Calculated properties

tungsten carbide (P-6m2), WC-type structure, in uniaxial strain normal to (10-10), lateral lattice held; r2SCAN; true tensile stress (at 1.2% tensile strain): 8.57 GPa; true tensile stress (at 3% tensile strain): 20.5 GPa; true tensile stress (at 6% tensile strain): 37.3 GPa; true tensile stress (at 9% tensile strain): 51.0 GPa; true tensile stress (at 12% tensile strain): 61.7 GPa; true tensile stress (at 15% tensile strain): 69.3 GPa
HF-covered Si(110):H (one H atop each top-layer Si atom, 1.6 adsorbed HF per nm²), reaction HF(g) → HF(surface, split or whole), 1.25 nm² cell; rev-vdW-DF2//r2SCAN+rVV10 (remark: r2SCAN+rVV10 missed its lab check on metals; a rebuilt layer, which a real surface needn't reach); mean reaction energy (from 0.8 per nm² up to this coverage): -1.29 eV
F-43m AlP containing 3.8×10²⁰ cm⁻³ of Te_P defects (1.56% of P sites), periodic array of neutral dopants, at the undoped r2SCAN lattice, no spin-orbit coupling; LAK on r2SCAN geometries (remark: not checked against measurements); band velocity relative to the undoped band's (corrected for the array's band folding, at the Fermi surface): 1.01; spectral weight kept by the unfolded band (at the Fermi surface): 93 %; share of the band on Te (at the Fermi surface): 1.9 %; share of the band on the replaced atom before doping (at the Fermi surface): 0.7 %
molybdenite (molybdenum disulfide) (P6<sub>3</sub>/mmc), interstitial hydrogen atom (H<sub>i</sub>), net spin 1 μB at charge 0 and 0 μB at charge -1; r2SCAN; mass-weighted displacement ΔQ between the charge states (0/-1): 1.11 amu^½ Å; largest displacement of an atom between the charge states (0/-1): 0.21 Å
cubic Sc2O3 (Ia-3), interstitial H next to interstitial H, charge 0; r2SCAN; Bader charge of Sc (mean over 2 atoms 2.2 Å from the defect's centre): 2.08 e; Bader charge of O (mean over 3 atoms 2.2 Å from the defect's centre): -1.37 e; Bader charge of O (one atom 2.3 Å from the defect's centre): -1.37 e; Bader charge of Sc (one atom 2.3 Å from the defect's centre): 2.07 e; Bader charge of O (mean over 2 atoms 2.4 Å from the defect's centre): -1.38 e; Bader charge of Sc (one atom 2.5 Å from the defect's centre): 2.06 e
gas-phase reaction between SiCl(CH<sub>3</sub>)<sub>3</sub> and atomic Br yielding SiCl(CH<sub>2</sub>)(CH<sub>3</sub>)<sub>2</sub> and HBr by abstraction; ωB97X-D3(BJ); reaction entropy at 298 K and 1 bar: 41.4 J/(mol K); zero-point contribution to the reaction enthalpy: -19.7 kJ/mol
gaseous OsO2F2, name: difluorodioxoosmium; binary-encounter-Bethe (BEB) theory on G0W0 levels//ωB97X-D3(BJ) (remark: not checked against measurements); peak total electron-impact ionization cross section: 9.74 Å²; electron energy at the peak of the ionization cross section: 104 eV
layered hexagonal ZnO alloyed with Be (8.33% of the cation sublattice), flat layers imposed, clamped to the wurtzite phase's (0001) plane at +3% biaxial strain, one quasi-random Zn44Be4O48 cell; HSE06 on r2SCAN+rVV10 geometries (remark: not checked against measurements); highest filled level relative to the wurtzite film's (aligned at the anions): 0.09 eV; lowest empty level relative to the wurtzite film's (aligned at the anions): 0.32 eV
clean Co(0001) surface, adsorbed atomic F, coverage 1.19 per nm²; r2SCAN on r2SCAN+rVV10 geometries; work function with the adsorbate: 5.13 eV
the aqueous cleavage of the Si-Si bond of Si(SiH3)2F-SiH3 (a cluster model of silicon) by HF2⁻ with NH4⁺, 3 further explicit waters, etchant at 1 mol/L, its parts already together, associative path; ωB97M-V/SMD//B3LYP-D4 (remark: this method missed its lab check); Gibbs energy barrier at 25 °C (largest rise from the reactants or any minimum reached first): 86.3 kJ/mol; log10 of the Eyring rate per bond in s⁻¹ (25 °C, 1 mol/L of preassociated etchant): -2.3
bare α-Al2O3(0001), reaction SiH2(NHtBu)2 → SiH2(NHtBu)* + NHtBu* (dissociative adsorption), 1.37 nm² cell; r2SCAN+rVV10 (remark: this method missed its lab check on barriers); activation barrier (from the adsorbed state): 0.72 eV; transition-state energy (relative to the separated reactants): -2.51 eV
aqueous oxidation of the Si-P bond of SiH2(OH)-PH2 (a cluster model of phosphorus-doped silicon) by H2O2 with HF, 3 further explicit waters, etchant at 1 mol/L, its parts already together, multistep oxidation; ωB97M-V/SMD//B3LYP-D4 (remark: this method missed its lab check); Gibbs energy barrier at 25 °C (largest rise from the reactants or any minimum reached first): 95.9 kJ/mol; log10 of the Eyring rate per bond in s⁻¹ (25 °C, 1 mol/L of preassociated etchant): -4.0
the reaction Pt(acac)2(g) + 23 O3(g) → Pt(s) + 10 CO2(g) + 23 O2(g) + 7 H2O(g), acac: acetylacetonate; CCSD(T) with measured sublimation enthalpies; reaction enthalpy at 298 K: -87.79 eV
SiI<sub>2</sub>OC(CH<sub>3</sub>)(CHC(CH<sub>3</sub>)(O))* → acac* + SiI<sub>2</sub>* step on NiSi(010) (Ni/Si termination, axes b < a < c), acac: acetylacetonate; harmonic transition-state theory on RPBE//rev-vdW-DF2 (remark: the saddle has no imaginary mode on a rigid slab; the barrier may be too low, as DFT didn't follow the whole path; may include a sideways shift of the top layer, which this method favours); log10 of the forward rate constant in s⁻¹ (200 °C): 0.8; log10 of the forward rate constant in s⁻¹ (300 °C): 2.9; log10 of the forward rate constant in s⁻¹ (400 °C): 4.4; log10 of the backward rate constant in s⁻¹ (300 °C, per site at unit coverages): -1.3
the aqueous equilibrium [Y(C2H3O2)(H2O)6]²⁺ + C2H3O2⁻ ⇌ [Y(C2H3O2)2(H2O)5]⁺ + H2O, ligand, in any protonation state: acetate; ωB97M-V/SMD//B3LYP-D4 with 12 explicit outer waters (remark: this method missed its lab check; the method's mean absolute error on like measurements is 2.5 log units); log10 of the binding constant at 25 °C: 1.5; standard Gibbs energy of reaction at 25 °C: -8.6 kJ/mol
cobalt disilicide (Fm-3m), randomly distributed substitutional Ni on Co sites, 5.8 per 100 lattice sites, or 17% of the Co sites, atoms at rest, averaged over directions; PBEsol + Kubo-Greenwood (remark: the extrapolation to zero broadening is over 20% unsure); residual resistivity: 3.5 μΩ cm; residual resistivity per defect concentration: 0.60 μΩ cm per % of sites
bare wz-ZnO(10-10) surface, reaction Ti(OiPr)4 → Ti(OiPr)3* + OiPr* (dissociative adsorption), 1.34 nm² cell; HSE06-D3(BJ)//r2SCAN+rVV10 (remark: not checked against measurements); adsorption energy before reaction (negative if bound): -3.77 eV; reaction energy (from the separated reactants to the product): -2.93 eV; reaction energy (from the separated reactants to the product, at the best site found): -3.50 eV
a-GaZnO (Ga:Zn = 1:5), Ga atom (neighbours O at 1.80, 1.83 and 1.89 Å; H at 1.58 Å; nearest metal Zn at 2.82 Å; 1.58 Å from the defect) at an O vacancy holding one H (charge 0; as H on metal; the missing O was bonded to 2 Ga and 1 Zn; nearest metals Ga at 1.8 Å, Ga at 1.8 Å, Zn at 1.9 Å, Zn at 3.3 Å and Zn at 3.4 Å); r2SCAN (remark: not checked against measurements; a learned potential made the glass; it may ionize in a larger cell; this method's Ga and In couplings were 30 to 70% too small in two measured radicals; the isotropic part lacks core polarization; this form is never the stable one in HSE06); isotropic ⁶⁹Ga hyperfine coupling: 24.3 MHz; principal ⁶⁹Ga hyperfine value (smallest in size): 15.5 MHz; principal ⁶⁹Ga hyperfine value (middle in size): 18.5 MHz; principal ⁶⁹Ga hyperfine value (largest in size): 39.0 MHz
amorphous Ga-Zn oxide (Ga:Zn = 2:1), O atom (bonded to 2 Ga and 1 Zn; 3.86 Å from the defect) at interstitial H (charge -1; as H on metal; nearest metals Zn at 1.7 Å, Ga at 1.7 Å, Ga at 2.8 Å, Ga at 3.0 Å and Ga at 3.4 Å); r2SCAN (remark: not checked against measurements; a learned potential made the glass; usually not the lowest form at this charge; without the cell's charged background, about 0.2 eV higher per unit of positive charge; with the core hole its sign may differ); initial-state O 1s binding-energy shift (relative to its element's mean in the defect-free film): 0.02 eV; initial-state O 1s binding-energy shift (relative to the same atom without the defect): -0.09 eV
4H-silicon carbide (P6<sub>3</sub>mc), gallium-carbon pair (Ga<sub>Si</sub>–C<sub>i</sub>), 4H polytype, charge 0, spin 1/2, on the quasi-cubic site of Si, about Cs symmetry, nucleus: Si with 5 C at 1.84 to 1.98 Å, 1.97 Å from the atom with the most spin; r2SCAN on HSE06 geometries (remark: the isotropic part lacks core polarization); isotropic ²⁹Si hyperfine coupling a: 31.8 MHz; axial ²⁹Si hyperfine coupling b (A∥ = a + 2b): 2.10 MHz
aqueous HF + H<sub>3</sub>PO<sub>4</sub> etch step that breaks the Si-O bond of the SiO<sub>2</sub> model cluster Si(OSiH<sub>3</sub>)(OH)<sub>2</sub>-OH, 3 further explicit waters, etchant at 1 mol/L, its parts already together, associative path; ωB97M-V/C-PCM//B3LYP-D4 (remark: this method missed its lab check); Gibbs energy of the reactant complex relative to the separated reactants (25 °C): 32.5 kJ/mol; Gibbs energy of the first transition state relative to the separated reactants (Si-F forms and H transfer, 25 °C): 64.7 kJ/mol; Gibbs energy of the first intermediate relative to the separated reactants (adduct, 25 °C): 40.6 kJ/mol; Gibbs energy of the second transition state relative to the separated reactants (H transfer, 25 °C): 44.9 kJ/mol; Gibbs energy of the second intermediate relative to the separated reactants (adduct, 25 °C): 43.8 kJ/mol; Gibbs energy of the third transition state relative to the separated reactants (Si-O breaks, 25 °C): 55.1 kJ/mol
amorphous In-Ga-Zn oxide (In:Ga:Zn = 1:3:2), O atom (bonded to 1 In, 2 Ga and 1 Zn; 3.58 Å from the defect) at interstitial H (charge +1; as a hydroxyl; nearest metals Ga at 2.5 Å, Ga at 2.5 Å, Ga at 3.3 Å, Zn at 3.4 Å and Ga at 3.5 Å); r2SCAN (remark: not checked against measurements; a learned potential made the glass; without the cell's charged background, about 0.2 eV higher per unit of positive charge; with the core hole its sign may differ); initial-state O 1s binding-energy shift (relative to its element's mean in the defect-free film): 0.18 eV; initial-state O 1s binding-energy shift (relative to the same atom without the defect): 0.46 eV
an extra Y atom in amorphous ZrO2, Fermi level at mid-gap; DD-PBE0 on r2SCAN geometries (remark: not checked against measurements; a learned potential made the glass); most stable charge state: 3 e
disilicon dinitride oxide (Cmc2<sub>1</sub>), aluminum-aluminum pair (Al<sub>Si</sub>–Al<sub>Si</sub>), charge +1, spin 3/2, about C1 symmetry, nucleus: O with 2 Si at 1.61 to 1.65 Å, 4.16 Å from the atom with the most spin; r2SCAN on HSE06 geometries (remark: in a test radical the isotropic part was over 25% off the all-electron value); isotropic ¹⁷O hyperfine coupling a: -3.79 MHz; axial ¹⁷O hyperfine coupling b (A∥ = a + 2b): -2.13 MHz
amorphous ZrSiO4, one H2O molecule, at one cell's bottleneck, in a ring of 4 Zr, 3 Si and 7 O atoms, centred 1.6 Å from the nearest atom of the undisturbed glass, closest contact H to O 1.71 Å; transition-state theory on r2SCAN+rVV10 (remark: not checked against measurements; a learned potential made the glass; may hold only below about 10^-7 Pa; for the intact gas, which may also react with the glass; uncertain by an order of magnitude or more; a real film may be far more permeable); log10 of the permeability in mol/(m s Pa) (that cell's, dilute gas, 25 °C): -25.3
the aqueous cleavage of the Si-N bond of Si(NH2)2(OH)-NHSiH3 (a cluster model of silicon nitride) by OH⁻, 2 further explicit waters, etchant at 1 mol/L, associative path; DLPNO-CCSD(T)/CBS//B3LYP-D4 plus ωB97M-V/SMD solvation (remark: this method missed its lab check; the change with temperature is unreliable; ωB97M-V's Si-N barriers are far below those from measured etch rates); log10 of the Eyring rate per bond in s⁻¹ (80 °C, 1 mol/L of etchant): 2.5
hydroxylated anatase TiO2(001), with 4.7 terminal OH per nm², surface O atom (bonded to Ti, and to Si of the adsorbate; accepting an H bond from O; 0.1 Å above the adsorbate-free surface's top heavy atom) beside the adsorbed product of the step O-H* + SiCl4 → O-SiCl3* + HCl, coverage 0.78 per nm²; r2SCAN on r2SCAN+rVV10 geometries (remark: the real surface's full reconstruction is left out; the product may have lower forms); Bader charge of O (ground state): -1.42 e; Bader charge of O (with the core hole, counting its charge): -0.85 e
β-Si<sub>3</sub>N<sub>4</sub>(0001) surface with 6.0 NH<sub>2</sub>/nm² and 6.0 NH/nm², reaction B-N-H* + AlCl3 → B-N-AlCl2* + HCl (next cycle's ligand exchange; following N-H* + BCl3 → N-BCl2* + HCl and then N-BCl2* + NH3 → N-BCl(NH2)* + HCl and then N-BCl(NH2)* + NH3 → N-B(NH2)2* + HCl; the grafted B is bonded to one NH of the surface), 1.50 nm² cell; r2SCAN+rVV10 (remark: so low a frequency is only rough); lower bound on the transition state's imaginary frequency: 27 cm-1
a-SiO<sub>2</sub> on a-InGaZnO<sub>4</sub>, O atom (bonded to 1 H at 0.97 Å, 1 Si at 1.67 Å and 1 Zn at 2.05 Å; bonded to the added H; at the interface) at interstitial H (charge +1; 0.6 Å into the amorphous SiO2 from the interface) in a stack; HSE06 ΔSCF (remark: atoms' shifts narrowly missed their lab check; one small model of the interface); core-level O 1s binding-energy shift (relative to the same atom without the defect): 3.68 eV
In<sub>2</sub>O<sub>3</sub> in the amorphous phase, O atom (neighbours In at 2.12 Å (which has 5 O), In at 2.14 Å (6 O), In at 2.22 Å (5 O), In at 2.28 Å (6 O)), defect-free, quenched sample 7, 1 eV broadening, energy scale calibrated to ZnO's measured peak; r2SCAN with a full core hole (remark: such values missed their lab check; a learned potential made the glass); onset of the O K-edge absorption (where the cross-section reaches 0.25 Mb): 531.78 eV; centroid of the O K-edge absorption (over 528 to 548 eV): 538.17 eV; peak energy of the O K-edge absorption (1st of 2 peaks): 533.4 eV; peak energy of the O K-edge absorption (2nd of 2 peaks): 539.7 eV
restructured pre-fluorinated m-ZrO<sub>2</sub>(-111) carrying F, after O-to-F exchange of 4.5 O nm⁻² at 2 F per O removed, reaction O(surface) + 2 HF(g) → 2 F(surface) + H2O(g), 1.33 nm² cell; RPBE//r2SCAN+rVV10 (remark: not checked against measurements; a rebuilt layer, which a real surface needn't reach); mean reaction energy (from 3.0 per nm² up to this coverage): -0.86 eV
CH<sub>3</sub>OH on acac-precovered Mo(110) (2.3 acac/nm²), 1.75 nm² cell, acac: acetylacetonate; rev-vdW-DF2 (remark: this method missed its lab check on clean surfaces; the layer has a lower arrangement that the search missed; the clean surface's cell may differ in width); change in adsorption energy from the clean surface (positive if weaker): -0.02 eV